DFT results

r2SCAN gives Sr2AgAl4Si3 (P-4m2) an Ag 4d electron count per atom (filled states) of 9.8, an occupied Ag 4d band center relative to the Fermi level of -5.88 eV, an Al 3p electron count per atom (filled states) of 2.3, an occupied Al 3p band center relative to the Fermi level of -4.09 eV, a Si 3p electron count per atom (filled states) of 3.2 and an occupied Si 3p band center relative to the Fermi level of -3.80 eV.

r2SCAN predicts that Zr2TiNi (P4mm) has a Zr 4d electron count per atom (filled states) of 3.2, an occupied Zr 4d band center relative to the Fermi level of -1.42 eV, a Ti 3d electron count per atom (filled states) of 2.9, an occupied Ti 3d band center relative to the Fermi level of -1.62 eV, a Ni 3d electron count per atom (filled states) of 8.8 and an occupied Ni 3d band center relative to the Fermi level of -2.23 eV.

r2SCAN predicts that LaY2Ge4 (Immm) has a Ge 4s electron count per atom (filled states) of 1.3, an occupied Ge 4s band center relative to the Fermi level of -8.92 eV, a Ge 4p electron count per atom (filled states) of 2.8 and an occupied Ge 4p band center relative to the Fermi level of -3.05 eV.

r2SCAN predicts that Ba3(UO2)2(As2O7)(AsO4)2 (C2/c) has a Ba 5p electron count per atom (filled states) of 6.0, a barium 5p band centre (filled states only, valence band top at zero) of -10.09 eV, a U 6d electron count per atom (filled states) of 1.7, a uranium 6d band centre (filled states only, valence band top at zero) of -3.12 eV, a U 5f electron count per atom (filled states) of 2.6 and a uranium 5f band centre (filled states only, valence band top at zero) of -1.50 eV.

r2SCAN gives Nb2Ni9Al (P4/mmm) a Nb 4d electron count per atom (filled states) of 4.4, an occupied Nb 4d band center relative to the Fermi level of -4.01 eV, a Ni 3d electron count per atom (filled states) of 8.8, an occupied Ni 3d band center relative to the Fermi level of -2.69 eV, an Al 3p electron count per atom (filled states) of 2.6 and an occupied Al 3p band center relative to the Fermi level of -4.52 eV.

r2SCAN gives TmMo2O7F (P2/c) a Tm 5d electron count per atom (filled states) of 1.0, a thulium 5d band centre (filled states only, valence band top at zero) of -3.28 eV, a Mo 4d electron count per atom (filled states) of 3.3, a molybdenum 4d band centre (filled states only, valence band top at zero) of -3.87 eV, an O 2p electron count per atom (filled states) of 4.7 and an oxygen 2p band centre (filled states only, valence band top at zero) of -2.16 eV.

r2SCAN predicts that SrPdSn2 (R-3m) has a Pd 4d electron count per atom (filled states) of 9.4, an occupied Pd 4d band center relative to the Fermi level of -3.30 eV, a Sn 5s electron count per atom (filled states) of 1.5, an occupied Sn 5s band center relative to the Fermi level of -7.37 eV, a Sn 5p electron count per atom (filled states) of 3.0 and an occupied Sn 5p band center relative to the Fermi level of -2.60 eV.

r2SCAN gives Y3Cu4Ge2 (P-62m) an Y 4d electron count per atom (filled states) of 2.2, an occupied Y 4d band center relative to the Fermi level of -2.23 eV, a Cu 3d electron count per atom (filled states) of 9.7, an occupied Cu 3d band center relative to the Fermi level of -2.89 eV, a Ge 4s electron count per atom (filled states) of 1.4 and an occupied Ge 4s band center relative to the Fermi level of -8.54 eV.

r2SCAN predicts that Tb3Au3Ga8 (Immm) has a Tb 5d electron count per atom (filled states) of 2.2, an occupied Tb 5d band center relative to the Fermi level of -3.10 eV, an Au 5d electron count per atom (filled states) of 9.5, an occupied Au 5d band center relative to the Fermi level of -5.64 eV, a Ga 4s electron count per atom (filled states) of 1.0 and an occupied Ga 4s band center relative to the Fermi level of -7.52 eV.

r2SCAN predicts that K2Zn2TeO6 (C2/m) has a K 3p electron count per atom (filled states) of 5.9, a potassium 3p band centre (filled states only, valence band top at zero) of -12.44 eV, a Zn 3d electron count per atom (filled states) of 9.9, a zinc 3d band centre (filled states only, valence band top at zero) of -4.34 eV, a Te 5s electron count per atom (filled states) of 0.7 and a tellurium 5s band centre (filled states only, valence band top at zero) of -9.26 eV.

r2SCAN predicts that ScTaCoRu (P4mm) has a Sc 3d electron count per atom (filled states) of 1.9, an occupied Sc 3d band center relative to the Fermi level of -2.10 eV, a Ta 5d electron count per atom (filled states) of 3.9, an occupied Ta 5d band center relative to the Fermi level of -3.13 eV, a Co 3d electron count per atom (filled states) of 7.8 and an occupied Co 3d band center relative to the Fermi level of -2.43 eV.

r2SCAN gives Sr4RhPt (C2/c) a Rh 4d electron count per atom (filled states) of 9.0, an occupied Rh 4d band center relative to the Fermi level of -1.60 eV, a Pt 5d electron count per atom (filled states) of 9.6 and an occupied Pt 5d band center relative to the Fermi level of -2.74 eV.

r2SCAN gives half-Heusler ScPdBi (F-43m) a Bi 6p electron count per atom (filled states) of 3.8 and a bismuth 6p band centre (filled states only, valence band top at zero) of -3.38 eV.

r2SCAN+rVV10 predicts that C8H14N2O7 (P-1) has a N 2p electron count per atom (filled states) of 3.6 and a nitrogen 2p band centre (filled states only, valence band top at zero) of -6.18 eV.

r2SCAN predicts that Zr3RuGa3 (C2/m) has a Zr 4d electron count per atom (filled states) of 2.9, an occupied Zr 4d band center relative to the Fermi level of -1.69 eV, a Ru 4d electron count per atom (filled states) of 7.4, an occupied Ru 4d band center relative to the Fermi level of -2.30 eV, a Ga 4s electron count per atom (filled states) of 1.1 and an occupied Ga 4s band center relative to the Fermi level of -6.76 eV.

r2SCAN+rVV10 predicts that CaMgSn2Se4 (P2/m) has a Sn 5s electron count per atom (filled states) of 1.9, a tin 5s band centre (filled states only, valence band top at zero) of -6.19 eV, a Sn 5p electron count per atom (filled states) of 1.6, a Se 4p electron count per atom (filled states) of 5.0 and a selenium 4p band centre (filled states only, valence band top at zero) of -3.34 eV.

r2SCAN+rVV10 predicts that ZnAlSb2 (I-42d) has a Zn 3d electron count per atom (filled states) of 10, an occupied Zn 3d band center relative to the Fermi level of -6.85 eV, an Al 3p electron count per atom (filled states) of 1.9, a Sb 5s electron count per atom (filled states) of 1.6, an occupied Sb 5s band center relative to the Fermi level of -8.94 eV and a Sb 5p electron count per atom (filled states) of 3.8.

r2SCAN predicts that CrMn3Ga2C2 (P3m1) has a Cr 3d electron count per atom (filled states) of 5.1, an occupied Cr 3d band center relative to the Fermi level of -2.53 eV, a Mn 3d electron count per atom (filled states) of 5.6, an occupied Mn 3d band center relative to the Fermi level of -2.94 eV, a Ga 4s electron count per atom (filled states) of 1.2 and an occupied Ga 4s band center relative to the Fermi level of -6.81 eV.

r2SCAN gives CaY2Ag2 (P4/mbm) an Y 4d electron count per atom (filled states) of 2.2, an occupied Y 4d band center relative to the Fermi level of -1.49 eV, an Ag 4d electron count per atom (filled states) of 9.7 and an occupied Ag 4d band center relative to the Fermi level of -5.26 eV.

r2SCAN gives Mn8Si (Fmm2) a Mn 3d electron count per atom (filled states) of 5.7, an occupied Mn 3d band center relative to the Fermi level of -2.85 eV, a Si 3p electron count per atom (filled states) of 3.5 and an occupied Si 3p band center relative to the Fermi level of -4.04 eV.

r2SCAN predicts that TaV2Ga2 (P4/mbm) has a Ga 4p electron count per atom (filled states) of 2.5 and an occupied Ga 4p band center relative to the Fermi level of -3.22 eV.

r2SCAN gives Pd2PtAl2 (Cmc21) a Pd 4d electron count per atom (filled states) of 9.3, an occupied Pd 4d band center relative to the Fermi level of -3.63 eV, a Pt 5d electron count per atom (filled states) of 9.1, an occupied Pt 5d band center relative to the Fermi level of -3.82 eV, an Al 3p electron count per atom (filled states) of 2.1 and an occupied Al 3p band center relative to the Fermi level of -4.24 eV.

r2SCAN predicts that MgRhPt2 (P4/mmm) has a Rh 4d electron count per atom (filled states) of 8.5, an occupied Rh 4d band center relative to the Fermi level of -2.31 eV, a Pt 5d electron count per atom (filled states) of 9.0 and an occupied Pt 5d band center relative to the Fermi level of -3.54 eV.

r2SCAN+rVV10 predicts that cesium silver indium chloride double perovskite (Fm-3m) has an In 5p electron count per atom (filled states) of 1.4, a Cl 3p electron count per atom (filled states) of 5.6 and a chlorine 3p band centre (filled states only, valence band top at zero) of -2.25 eV.

r2SCAN+rVV10 gives C16H11ClOSe (P-1) a Se 4p electron count per atom (filled states) of 2.7, a selenium 4p band centre (filled states only, valence band top at zero) of -4.46 eV, a Cl 3p electron count per atom (filled states) of 5.1 and a chlorine 3p band centre (filled states only, valence band top at zero) of -3.75 eV.

r2SCAN gives BiSc3S6 (P21/m) a Bi 6s electron count per atom (filled states) of 2.0, a bismuth 6s band centre (filled states only, valence band top at zero) of -10.02 eV, a Bi 6p electron count per atom (filled states) of 2.1, a Sc 3d electron count per atom (filled states) of 1.6, a S 3p electron count per atom (filled states) of 4.8 and a sulfur 3p band centre (filled states only, valence band top at zero) of -2.27 eV.

r2SCAN predicts that LaPuPd2As2O2 (P4mm) has a La 5d electron count per atom (filled states) of 1.4, an occupied La 5d band center relative to the Fermi level of -4.20 eV, a La 4f electron count per atom (filled states) of 0.2, an occupied La 4f band center relative to the Fermi level of -3.13 eV, a Pu 6d electron count per atom (filled states) of 1.6 and an occupied Pu 6d band center relative to the Fermi level of -4.29 eV.

r2SCAN gives Pb8Zn(BO3)6 (R-3) a B 2p electron count per atom (filled states) of 1.0, a boron 2p band centre (filled states only, valence band top at zero) of -4.61 eV, an O 2p electron count per atom (filled states) of 4.9 and an oxygen 2p band centre (filled states only, valence band top at zero) of -3.00 eV.

r2SCAN predicts that BaCoS2 (P-1) has a Ba 5p electron count per atom (filled states) of 6.0, a barium 5p band centre (filled states only, valence band top at zero) of -13.12 eV, a Co 3d electron count per atom (filled states) of 7.5, a cobalt 3d band centre (filled states only, valence band top at zero) of -2.73 eV, a S 3p electron count per atom (filled states) of 5.2 and a sulfur 3p band centre (filled states only, valence band top at zero) of -3.12 eV.

r2SCAN+rVV10 predicts that Sr2Ag4InBi3 (P-4m2) has an Ag 4d electron count per atom (filled states) of 9.8, an occupied Ag 4d band center relative to the Fermi level of -5.01 eV, an In 5s electron count per atom (filled states) of 1.5, an occupied In 5s band center relative to the Fermi level of -5.28 eV, an In 5p electron count per atom (filled states) of 2.4 and an occupied In 5p band center relative to the Fermi level of -2.56 eV.

r2SCAN gives Ti4Rh2N (Fd-3m) a Ti 3d electron count per atom (filled states) of 2.7, an occupied Ti 3d band center relative to the Fermi level of -2.28 eV, a Rh 4d electron count per atom (filled states) of 8.3, an occupied Rh 4d band center relative to the Fermi level of -3.25 eV, a N 2p electron count per atom (filled states) of 4.2 and an occupied N 2p band center relative to the Fermi level of -5.00 eV.

r2SCAN predicts that AlB (R3m) has an Al 3p electron count per atom (filled states) of 1.8, an occupied Al 3p band center relative to the Fermi level of -5.15 eV, a B 2p electron count per atom (filled states) of 2.7 and an occupied B 2p band center relative to the Fermi level of -5.23 eV.